Calculated properties

## regular As-As bond + F, near the Al2O3/GaAs(001) interface, As-terminated, interface 1 (Al2O3 on the upper As-terminated GaAs(001) face), 1.0 Å into the GaAs
HISS results
remark: one site in one model; one charge is only metastable; the passivant doesn't stay bonded at the defect; the defect moves or rebonds away from this site; includes a wider rearrangement of the stack; the same calculation in HSE06 missed its lab check
trap energy E_T − E_V for the 0/-1 transition, with respect to the GaAs valence band: -0.12 eV

## amorphous 2:1:3 indium-gallium-zinc oxide, O atom (neighbours Ga at 1.95 Å (which has 5 O), Zn at 2.11 Å (3 O), In at 2.34 Å (5 O), In at 2.36 Å (6 O), In at 2.46 Å (5 O); 2.1 Å from the defect) at an O vacancy (charge 0; the missing O was bonded to 2 In and 1 Zn; nearest metals Zn at 1.3 Å, In at 2.1 Å, In at 2.2 Å, Ga at 2.9 Å and Ga at 3.0 Å)
r2SCAN results
remark: such values missed their lab check; a learned potential made the glass; the sign means little, as η is near 1
C_Q (e²qQ/h) of ¹⁷O: -2.16 MHz
EFG tensor asymmetry: 0.93

## Ru2Al3 (space group I4/mmm), Ti diffusion via vacancies, on the Ru sublattice, in a pair with one Ru vacancy
r2SCAN results
remark: not checked against measurements; a structure wasn't relaxed in its final electronic state
solute–vacancy binding enthalpy at 0 K (positive when the pair is bound): 0.01 eV

## zinc-blende CdTe (space group F-43m), Os on Cd's site, charge +2, atom: Te with 1 Os at 2.55 Å and 3 Cd at 2.99 Å, 2.6 Å from the defect
HSE06 ΔSCF on r²SCAN geometries results
remark: such values missed their lab check, which had only other elements
Te 3d XPS chemical shift relative to the defect-free host: 1.05 eV

## AlN, Hf incorporated on the Al sublattice complexed with Zr incorporated on the Al sublattice, charge +1, spin 1/2, about C1 symmetry, nucleus: Zr with 4 N at 2.04 to 2.10 Å, part of the defect and with the most spin
PBEsol on HSE06 geometries results
remark: hardly checked against measurements for such a metal; much of the isotropic part may be the PAW potential's error; the isotropic part is numerically unsure by about 3 MHz; the orbital term is left out, and may be large; the isotropic part lacks core polarization
⁹¹Zr isotropic hyperfine coupling constant: -12.8 MHz

## gaseous CS, name: carbon monosulfide
G0W0@ωB97X-D3(BJ)//ωB97X-D3(BJ) results
remark: not checked against measurements
binding energy of occupied level 4 counted down from the HOMO, degenerate levels counted once: 25.9 eV

## reaction H2* → 2 H* on Ru(10-15) precovered with 1.8 dmpd per nm², 1.69 nm² cell, dmpd: 2,4-dimethylpentadienyl
optB88-vdW//rev-vdW-DF2 results
remark: the same calculation in rev-vdW-DF2 missed its lab check on clean surfaces' barriers; any barrier to entering the layer is left out
transition-state level on the energy profile, with the gas-phase reactant as zero: -0.47 eV

## pristine (110) facet of Cu, ordered monolayer of the carboxylic acid C19H38O2 (R-COOH → RCOO* + ½ H2, R = octadecyl), 5.58 × 10¹⁴ molecules/cm², 1 per cell
optB88-vdW on rev-vdW-DF2 geometries results
remark: not checked against measurements; a thicker slab binds a little more weakly
grafting energy per molecule from the vapour onto the ungrafted surface (favourable when negative): -3.27 eV

## MgZn7Se8 (space group F-43m), Ge on Mg's site, an ordered alloy
r²SCAN with HSE06 band edges results
remark: the host's gap may be too narrow
trap level E_t − E_v (+2/+1): 1.16 eV
trap depth E_c − E_t (+2/+1): 1.34 eV
trap level E_t − E_v (+1/0): 1.49 eV
trap depth E_c − E_t (+1/0): 1.01 eV

## Hf (space group P63/mmc), Sb diffusion via vacancies, on the Hf sublattice, in a pair with one Hf vacancy
optB86b-vdW on r²SCAN geometries results
remark: the same calculation in r2SCAN missed its lab check on differences between solutes
intrinsic diffusion activation energy (equilibrium vacancies): 3.00 eV
Q at fixed vacancy concentration: 0.68 eV

## PdSi (space group Pnma), unsupported 1.84-nm-thick nanosheet with (001) faces, made, 24-atomic-layer slab, both surfaces Si-terminated, unrelaxed spacing of 0.73 Å to the subsurface Pd layer, T = 300 K, transport along [100]
PBEsol + non-self-consistent spin-orbit coupling on rescaled r²SCAN geometries results
remark: not checked against measurements
width-normalized ballistic conductance: 10.2 G₀/nm
Sharvin conductance per unit cross section G_Sh/A: 0.432 ×10¹⁵ S/m²
ballistic conductance per area normalized to the bulk value: 0.719
conductivity relative to bulk at the same constant relaxation time: 0.572

## wurtzite-phase AlN (0001) layer between two grounded Ru (0001) contacts, 8 cation planes thick, hcp Ru strained to fit the film, abrupt single-domain model, with 2/3 N added for each outermost cation at its top interface, at the top electrode
LDA on r²SCAN+rVV10 geometries results
remark: the same calculation in r2SCAN+rVV10 missed its lab check; includes any change in the interface's bonding
change in electron barrier height on polarisation reversal (pointing away from the electrode minus towards it): -1.15 eV

## α-cristobalite SiO2(101) with 4.9 single silanols per nm², band of the skeletal bend at Al bonded to C and three O (mixed with the rock of CH3 bonded to C; one mode per cell) at the reacting site after the step O-SiMe3* + [AlMe2(OiPr)]2 → O-Al2Me3(OiPr)2* + SiMe4 (earlier: SiMe3(NMe2) binds at O-H and loses NMe2 as HNMe2), 1.6 nm² cell
r²SCAN+rVV10 results
remark: not checked against measurements; the product may have lower forms; less sure, as it couples to atoms that were held
integrated IR absorption intensity per cell, polarised along the surface normal: 0.0 km/mol

## ordered Hf0.5Zr0.5O2 (space group Pc), Ge incorporated on the Hf sublattice, net spin moment: 0 μB for charge 0, 1 μB for charge -1
DD-r²SCAN results
remark: one charge is never the lowest (negative U); such values missed their lab check
E_rel (q = 0, from the q = -1 geometry): 1.98 eV

## amorphous In-Ga-O with In:Ga = 1:1, O atom (bonded to 1 In and 2 Ga; to 1 In and 3 Ga without the defect; 3.75 Å from the defect) at an O vacancy holding two H (charge +2; as one H on metal and a hydroxyl; the missing O was bonded to 3 In and 1 Ga; nearest metals In at 2.0 Å, In at 2.2 Å, Ga at 2.4 Å, In at 2.8 Å and In at 3.8 Å)
r2SCAN results
remark: not checked against measurements; a learned potential made the glass; without the cell's charged background, about 0.2 eV higher per unit of positive charge; with the core hole its sign may differ
initial-state O 1s binding energy relative to the average for oxygen in the defect-free film: -0.07 eV
O 1s binding energy shift without final-state effects, relative to the same atom in the absence of the defect: 0.18 eV

## [AgBr(H2O)2] species in an aqueous medium, distorted T-shaped, singlet
ωB97M-V/SMD//B3LYP-D4 with no outer waters results
intrinsic atomic orbital partial charge on silver: 0.66 e
bromine ligand partial charge from intrinsic atomic orbital analysis: -0.76 e
⟨q_IAO⟩ of the H₂O ligands: 0.05 e
q_IAO(most positive H): 0.431 e

## MgO, F incorporated on the O sublattice complexed with a vacant Mg site, charge +1, spin 1, about Cs symmetry, nucleus: Mg with 6 O at 2.00 to 2.24 Å, 4.8 Å from the atom with the most spin
HSE06 results
remark: HSE06, which gave the structure, may spread the hole too far; the isotropic part lacks core polarization
²⁵Mg HFC principal component A_ii (smallest in magnitude): 2.11 MHz
principal value of A(²⁵Mg) with the second-largest magnitude: 3.23 MHz
principal value of A(²⁵Mg) with the greatest magnitude: 3.24 MHz

## Lu-doped layered hexagonal GaN (33.3% of cation sites, layers held flat), in-plane lattice fixed to that of wurtzite (0001) at +1% biaxial strain, one Ga32Lu16N48 special quasirandom structure
r2SCAN results
remark: the same calculation in HSE06 missed its lab check
calculated band gap E_g (counting any defect levels): 1.77 eV

## a 6-atom Mn cluster on bare WC(0001), ending in W, unreacted with the surface
PBEsol results
remark: the same calculation in r2SCAN+rVV10 missed its lab check; a larger cell may hold a lower, longer shape; the heaped form may be barely stable, or a saddle
relative energy of the upright or heaped isomer with respect to the flat-lying isomer: 1.05 eV

## SiMe3Cl adsorbed on GaN(10-10), with one NH2 on each top Ga and one H on each top N, molecularly adsorbed at 1.01 per nm²
rev-vdW-DF2//r²SCAN+rVV10 results
remark: not checked against measurements
adsorption energy, negative when adsorption is favourable: -0.37 eV

## zinc blende Al0.67Sc0.33N with Zn on 4.17% of the cation sites and Hf on 4.17% of the cation sites, stress-free, one quasi-random Al28Sc16Hf2Zn2N48 cell
r2SCAN results
remark: the same calculation in HSE06 missed its lab check
calculated band gap E_g (counting any defect levels): 2.69 eV

## HCOO* on Cl-precovered Ir(111), 7.8 Cl nm⁻², periodic surface cell of 1.03 square nanometres
rev-vdW-DF2 results
remark: this method missed its lab check on clean surfaces; the search may have missed a lower arrangement of the layer
ΔE_form with H2O, CH4 and H2 gases as the energy reference: 1.98 eV
adsorption energy penalty vs. the clean surface (positive = weaker binding): 0.87 eV

## amorphous In-Ga-O with In:Ga = 2:1, O atom (bonded to 4 In at 2.07 to 2.28 Å), no defects, quench #8
HSE06 on r²SCAN geometries results
remark: such values missed their lab check; a learned potential made the glass
C_Q (e²qQ/h) of ¹⁷O: 1.62 MHz

## alpha-Al2O3, N incorporated on the O sublattice complexed with Cu in an interstitial position, charge -1, spin 1/2, about C1 symmetry, nucleus: Cu with 1 N at 1.93 Å, 3 O at 2.01 to 2.29 Å and 2 Al at 2.12 to 2.25 Å, part of the defect, 2.12 Å from the atom with the most spin
DD-PBE0 on HSE06 geometries results
remark: not checked against measurements; this charge is never the stable one
⁶³Cu quadrupole coupling constant C_Q: 57.8 MHz

## diamond cubic Si (space group Fd-3m), Au on Si's site next to interstitial Cr, net spin 2 μB at charge +1 and 3 μB at charge 0
HISS results
remark: may be a broken-symmetry spin state; such values missed their lab check
emission FWHM at 0 K for electron capture in charge state +1: 0.12 eV
spectral width of the emission at T = 0 K (h⁺ capture, initial q = 0): 0.12 eV

## amorphous In-Ga-Zn oxide (In:Ga:Zn = 2:1:2), In atom (bonded to 5 O; 2.92 Å from the defect) at interstitial H (charge -1; as a hydroxyl; nearest metals Zn at 2.4 Å, Zn at 2.5 Å, In at 2.7 Å, In at 2.9 Å and In at 3.0 Å)
r2SCAN results
remark: not checked against measurements; a learned potential made the glass; it may ionize in a larger cell; metals trap two of the electrons, and in HSE06 such forms are almost never as stable as charge +1; includes a lasting rearrangement of the glass; without the cell's charged background, about 0.2 eV higher per unit of positive charge; with the core hole its sign may differ
initial-state In 1s binding energy relative to the average for indium in the defect-free film: 0.01 eV
In 1s binding energy shift without final-state effects, relative to the same atom in the absence of the defect: -0.09 eV

## Pca2₁ ZrO2 with Sr on 6.25% and Ta on 12.5% of the cation sites, stress-free, single Zr26Ta4Sr2O64 special quasirandom structure, collective polarization reversal through the nonpolar tetragonal intermediate
r2SCAN results
remark: the same calculation in r2SCAN+rVV10 missed its lab check; probably an upper bound; the tetragonal structure is distorted; real films switch at far lower fields
intrinsic switching field from the maximum slope of the energy path, forward: 11.9 MV/cm
theoretical intrinsic coercivity from the steepest slope of the polarization-reversal path, backward: 6.8 MV/cm

## gaseous BMe2(NMe2), name: (dimethylamino)dimethylborane
binary-encounter-Bethe (BEB) theory on G0W0 levels//ωB97X-D3(BJ) results
remark: not checked against measurements
incident electron energy at maximum ionization cross section: 72 eV

## pristine (111) facet of Al, ordered monolayer of the phosphonic acid C12H11O3P (R-PO(OH)2 → RPO3H* + ½ H2, R = biphenyl-4-yl), 4.84 × 10¹⁴ molecules/cm², 2 per cell
rev-vdW-DF2 results
remark: this kind of calculation missed its lab check
monolayer height, measured from the uncoated surface's highest atom to the molecules' highest atom with H omitted: 11.6 Å

## individual Ag adatom at the Au(111) B-step with triangular microfacets
transition-state theory on RPBE with r²SCAN+rVV10's prefactor results
remark: the same calculation in r2SCAN+rVV10 missed its lab check on barriers
rate constant k(25 °C) per path for hops along the step's lower edge: 1.2e+09 s⁻¹
rate constant k(100 °C) per path for hops along the step's lower edge: 5.3e+09 s⁻¹
rate constant k(250 °C) per path for hops along the step's lower edge: 2.7e+10 s⁻¹
rate constant k(400 °C) per path for hops along the step's lower edge: 6.7e+10 s⁻¹

## amorphous In-Zn-O with In:Zn = 1:2, Zn atom (with a share of the trapped electrons; neighbours O at 1.98, 2.02 and 2.06 Å; nearest metal In at 2.71 Å; 1.79 Å from the defect) at an O vacancy with one H 3.9 Å away (charge -1; as H on metal; the missing O was bonded to 1 In and 3 Zn; the metals nearest to the vacant site are In at 1.7 Å, Zn at 1.8 Å, In at 2.4 Å, In at 2.5 Å and Zn at 3.2 Å)
r²SCAN ΔSCF results
remark: not checked against measurements; a learned potential made the glass; it may ionize in a larger cell; metals trap two of the electrons, and in HSE06 such forms are almost never as stable as charge +1; includes a lasting rearrangement of the glass; without the cell's charged background, about 0.2 eV higher per unit of positive charge
Zn 2p core-level binding energy shift relative to the Zn average in the defect-free film: 0.16 eV

## bixbyite In2O3 (space group Ia-3), Ir on In's site, charge +1, spin 1/2, on the In site with 6 O at a mean 2.18 Å, about Ci symmetry, nucleus: O with 4 In at 2.11 to 2.24 Å, 4.07 Å from the atom with the most spin, mean of 2 alike
DD-PBE0 on HSE06 geometries results
isotropic ¹⁷O HFCC: -4.56 MHz
anisotropic ¹⁷O hyperfine coupling constant b (A∥ = a + 2b): -1.89 MHz
C_Q(¹⁷O): -1.61 MHz
Voronoi spin population of the atom: 0.010 electrons